Simulation summary

According to r2SCAN, CaLaAlHfO6 (space group P21) has a net spin moment of 0.0 μB/atom.